First-principles data

Within DFT-PBEsol, Na₂ScSbTe₄ (space group P2/m) is found to have a cell volume per atom of 29.6 Å³ per atom.